InAs, Mn substituting for In (Mn_{In}), RTA at 300 K, q = -1, S = 5/2, n_def = 1×10²⁰ cm⁻³, without phonon–carrier scattering by HSE06 (partly with r²SCAN force constants) + T-matrix and Boltzmann transport (remark: the same calculation in r2SCAN missed its lab check on dopants that give free carriers; the defect's scattering is probably a little low; leaves out scattering by the defect's spin or reorientation; the change in the bonds probably reaches beyond the atoms calculated) => frequency at which the cumulative κ_L reaches 50% of its total 1.0 THz, Λ_ph at 50% cumulative κ_ph 430 nm
ZnO, Na interstitial (Na_{i}), +1 charge state, 1 × 10²⁰ defects per cm³, at 300 K within the relaxation time approximation, excluding scattering by free carriers by r²SCAN + T-matrix and Boltzmann transport (remark: this method missed its lab check on dopants that give free carriers; the defect's scattering is probably a little low) => frequency at which the cumulative κ_L reaches 50% of its total 1.8 THz, Λ_ph at 50% cumulative κ_ph 140 nm
C in Fd-3m, substitutional I atom (I_{C}), charge state +2, 1 unpaired electron, free-carrier scattering neglected, defect concentration 1 × 10²⁰ cm⁻³, T = 300 K, RTA by r²SCAN + T-matrix and Boltzmann transport (remark: this method missed its lab check on dopants that give free carriers; leaves out scattering by the defect's spin or reorientation) => frequency at which the cumulative κ_L reaches 50% of its total 13 THz, Λ_ph at 50% cumulative κ_ph 79 nm
AlN, Ru substituting for Al (Ru_{Al}), RTA at 300 K, q = -2, S = 3/2, n_def = 1×10²⁰ cm⁻³, without phonon–carrier scattering by HSE06 (partly with r²SCAN force constants) + T-matrix and Boltzmann transport (remark: the same calculation in r2SCAN missed its lab check on dopants that give free carriers; the defect's scattering is probably a little low; leaves out scattering by the defect's spin or reorientation) => frequency at which the cumulative κ_L reaches 50% of its total 4.9 THz, Λ_ph at 50% cumulative κ_ph 81 nm